Computed values

formula	symmetry	functional	formation energy [eV/atom]
MnNiPt	Pmma	GGA-PBE	-0.3